{"formula": "AlAs (F-43m) with Sn on 1.56% of the Al sites (3.4×10²⁰ cm⁻³)", "case": "periodic array of neutral dopants, at the undoped r2SCAN lattice, no spin-orbit coupling", "xc": "LAK on r²SCAN geometries", "remark": "the same calculation in HSE06 missed its lab check; its carriers are neither clearly free nor bound", "calculated doped-minus-undoped band gap difference using the host-like band edges [eV]": -0.009}
{"formula": "Ge-doped cubic BN (F-43m) with 1.56% of the N sites substituted (1.3×10²¹ cm⁻³)", "case": "neutral dopants in a periodic supercell, lattice constants fixed at the undoped r2SCAN values, 3m site symmetry, without SOC", "xc": "HSE06 on r²SCAN geometries", "remark": "not checked against measurements; another form is close in energy, and other methods may prefer it; other states lie between the host-like edges", "calculated doped-minus-undoped band gap difference using the host-like band edges [eV]": 0.185, "calculated E_LUMO − E_HOMO of the doped cell over the sampled k-points [eV]": 1.109}
{"formula": "HfS₂ (P-3m1) with 4.17% of the Hf sites occupied by Nb (6.2×10²⁰ cm⁻³)", "case": "bulk layered crystal, periodic array of neutral dopants, at the undoped r2SCAN+rVV10 lattice, site symmetry 2/m, no spin-orbit coupling", "xc": "r²SCAN on r²SCAN+rVV10 geometries", "remark": "not checked against measurements; another form is close in energy, and other methods may prefer it; other states lie between the host-like edges", "calculated doped-minus-undoped band gap difference using the host-like band edges [eV]": -0.108}
{"formula": "MgZnO₂ (Pmc21) with 6.25% of the Zn sites occupied by Al (1.3×10²¹ cm⁻³)", "case": "ordered alloy supercell, periodic charge-neutral doping, pristine r2SCAN lattice constants, SOC not included", "xc": "r²SCAN", "remark": "the same calculation in HSE06 missed its lab check", "calculated doped-minus-undoped band gap difference using the host-like band edges [eV]": -0.020}
{"formula": "GaAs (space group F-43m) doped with 6.9×10²⁰ cm⁻³ Cl occupying 3.12% of the As sublattice", "case": "ordered uncharged dopants of point symmetry mm2, r2SCAN-optimized lattice of the undoped material, spin-orbit effects ignored", "xc": "LAK on r²SCAN geometries", "remark": "not checked against measurements; other states lie between the host-like edges", "calculated doped-minus-undoped band gap difference using the host-like band edges [eV]": 0.075}
{"formula": "ZnSe (space group F-43m) doped with 6.9×10²⁰ cm⁻³ Na occupying 3.12% of the Zn sublattice", "case": "non-SOC calculation, ordered array of neutral impurities, host at its undoped r2SCAN lattice constants", "xc": "r²SCAN", "remark": "the same calculation in HSE06 missed its lab check", "calculated doped-minus-undoped band gap difference using the host-like band edges [eV]": 0.031}
{"formula": "4H-SiC (P63mc) with Se on 1.56% of the Si sites (7.6×10²⁰ cm⁻³)", "case": "periodic array of neutral dopants, site beside 4 C (quasi-cubic), at the undoped r2SCAN lattice, site symmetry 3m, no spin-orbit coupling", "xc": "TASK on r²SCAN geometries", "remark": "not checked against measurements; another form is close in energy, and other methods may prefer it; other states lie between the host-like edges", "calculated doped-minus-undoped band gap difference using the host-like band edges [eV]": -0.109}
{"formula": "rutile GeO2 (P42/mnm) with Ce on 4.17% of the Ge sites (1.5×10²¹ cm⁻³)", "case": "periodic array of neutral dopants, at the undoped r2SCAN lattice, site symmetry mmm, no spin-orbit coupling", "xc": "r²SCAN", "remark": "the same calculation in HSE06 missed its lab check; another form is close in energy, and other methods may prefer it; other states lie between the host-like edges", "calculated doped-minus-undoped band gap difference using the host-like band edges [eV]": 0.265}
{"formula": "rutile-phase GeO₂ (space group P42/mnm) with 3.12% of the O atoms replaced by Cl (2.2×10²¹ cm⁻³)", "case": "non-SOC calculation, ordered array of neutral impurities, host at its undoped r2SCAN lattice constants", "xc": "r²SCAN", "remark": "the same calculation in HSE06 missed its lab check", "calculated doped-minus-undoped band gap difference using the host-like band edges [eV]": -0.025}
{"formula": "diamond-structure Si (Fd-3m) in which Be replaces 1.56% of the atoms (N_Be = 7.7×10²⁰ cm⁻³)", "case": "non-SOC calculation, ordered array of neutral impurities, host at its undoped r2SCAN lattice constants", "xc": "LAK on r²SCAN geometries", "remark": "the same calculation in HSE06 missed its lab check", "calculated doped-minus-undoped band gap difference using the host-like band edges [eV]": -0.124}
{"formula": "ZnO (space group P6_3mc) doped with 5.9×10²⁰ cm⁻³ of As replacing 1.39% of the Zn atoms", "case": "periodic neutral dopants, r2SCAN lattice of the undoped material, dopant site symmetry m, SOC not included", "xc": "r²SCAN", "remark": "the same calculation in HSE06 missed its lab check; another form is close in energy, and other methods may prefer it", "calculated doped-minus-undoped band gap difference using the host-like band edges [eV]": 0.150}